Crystal & System & Theory & Remark & ΔE_mix vs. isostructural 2D GeSe and 2D GeS [meV/atom] \\
\hline
Ge4SeS3 & sheet & PBEsol & doubtful: it includes the strain energy of another functional's geometry & 5.611 \\